formula; space group; system; functional; result; expt.
rock-salt CaO; -; -; r²SCAN+U+rVV10; ΔE_f -3.31 eV/atom; formation enthalpy -635.1 kJ/mol (cubic, 298 K)
Cd2Zn2Te3Se; C2; -; HSEsol; "calculated min. direct gap 1.69 eV; calculated E_g (with SOC) 1.44 eV; ρ_calc 5.81 g cm⁻³; signed distance to the hull of all other phases (positive above) 25 meV per atom"; -
KClO2; Cmcm; -; HSE06; calculated energy gap 3.97 eV; -
magnesium arsenide MgAs₄; #92; (101) slab; r²SCAN+rVV10; γ_surf 0.85 J/m2; -